ordered CrZr0.5Ti0.5N2 (space group No. 25) | MACE-MPA-0 (machine-learned potential) | lowest optical phonon at the zone centre (negative if imaginary) 71.97 cm⁻¹
PtNiCu2 (space group C2/m) | PET-OMat-S (machine-learned potential) | lowest optical phonon at the zone centre (negative if imaginary) 105.6 cm⁻¹
Pb2SeTe (space group R-3m), at 0.5 GPa | GFN1-xTB (tight binding) | lowest optical phonon at the zone centre (negative if imaginary) -36.64 cm⁻¹
Sb2SeTe2, ultrathin sheet | PET-OMAD-S (machine-learned potential) | lowest optical phonon at the zone centre (negative if imaginary) 43.96 cm⁻¹
Ge3As4 (space group No. 220), ε_biax = -1.6% in the (001) plane | r2SCAN | lowest optical phonon at the zone centre (negative if imaginary) 52.17 cm⁻¹
RuCu2Al (space group No. 225), same cell size and shape as ZrCu2Al | PBEsol | lowest optical phonon at the zone centre (negative if imaginary) 114.5 cm⁻¹
SnO2 (space group No. 20) | PBE | lowest optical phonon at the zone centre (negative if imaginary) -55.17 cm⁻¹
ordered CdSe0.5Te0.5 (space group No. 156), +3% (0001) biaxial strain, out-of-plane dimension fixed | PBEsol | lowest optical phonon at the zone centre (negative if imaginary) 33.00 cm⁻¹
hexagonal-diamond Ge (space group No. 194), ε_biax = +1.2% in the (0001) plane | rev-vdW-DF2 | lowest optical phonon at the zone centre (negative if imaginary) 47.52 cm⁻¹
CdPdAl2 (space group No. 225) | PET-OMAD-S (machine-learned potential) | lowest optical phonon at the zone centre (negative if imaginary) 42.38 cm⁻¹
GePbCSn (space group Pmm2) | PET-OMat-S (machine-learned potential) | lowest optical phonon at the zone centre (negative if imaginary) 56.10 cm⁻¹
LiMgAs (space group No. 62) | PBEsol | lowest optical phonon at the zone centre (negative if imaginary) 93.41 cm⁻¹
CaGa2As2 (space group No. 166), +2% uniaxial deformation along [11-20], cell otherwise fixed | PBE | lowest optical phonon at the zone centre (negative if imaginary) 68.59 cm⁻¹
ordered Ga0.25Al0.75N (space group No. 156), +1.6% uniaxial deformation along [0001], cell otherwise fixed | PBEsol | lowest optical phonon at the zone centre (negative if imaginary) 129.3 cm⁻¹ | mean electronic relative permittivity 4.887 | long-wavelength refractive index (mean over directions) 2.211 | birefringence (extraordinary less ordinary index) 0.053
TlGaPAs (space group Pmm2) | LDA | lowest optical phonon at the zone centre (negative if imaginary) 50.10 cm⁻¹
Al3PAs2 (space group P3m1) | PBEsol | lowest optical phonon at the zone centre (negative if imaginary) 65.29 cm⁻¹ | mean electronic relative permittivity 9.076 | long-wavelength refractive index (mean over directions) 3.013 | birefringence (extraordinary less ordinary index) 0.000
Sb2Te3 (space group No. 166), +3% (0001) biaxial strain, out-of-plane dimension fixed | PBE+D3(BJ) | lowest optical phonon at the zone centre (negative if imaginary) 47.39 cm⁻¹
Cu2NI (space group No. 119) | PET-MAD-S 1.6 (machine-learned potential) | lowest optical phonon at the zone centre (negative if imaginary) 27.22 cm⁻¹
InB4Ge (space group No. 47) | MACE-MPA-0 (machine-learned potential) | lowest optical phonon at the zone centre (negative if imaginary) -249.3 cm⁻¹
C, ultrathin sheet, -1% in-plane uniaxial strain perpendicular to the shortest lattice vector | revPBE | lowest optical phonon at the zone centre (negative if imaginary) 860.7 cm⁻¹
ordered ZnSe0.5Te0.5 (space group No. 156) | PET-OMat-S (machine-learned potential) | lowest optical phonon at the zone centre (negative if imaginary) 43.27 cm⁻¹
CaGdCuO4 (space group No. 107) | MACE-MPA-0 (machine-learned potential) | lowest optical phonon at the zone centre (negative if imaginary) 49.79 cm⁻¹
Hf4Zr2CP5 (space group No. 8) | MACE-MPA-0 (machine-learned potential) | lowest optical phonon at the zone centre (negative if imaginary) 44.63 cm⁻¹
orthorhombic CaCl2 (space group No. 58) | PW91 | lowest optical phonon at the zone centre (negative if imaginary) 25.55 cm⁻¹ | mean electronic relative permittivity 2.752 | long-wavelength refractive index (mean over directions) 1.659; vs observed: refractive index 1.52 (at 589 nm, 298 K)